Computed values

Ge2V2O5 (space group P-3m1, #164) by LDA (VWN) → density of states N(E) averaged over approximately E_F ± 0.2 eV 0.441 states/eV per atom, spin polarization P close to the Fermi level 58.22 %, highest spin magnetic moment among all atomic sites 0.966 Bohr magnetons
WHfO4 (space group Cmmm, #65) by revPBE → density of states N(E) averaged over approximately E_F ± 0.2 eV 0.790 states/eV per atom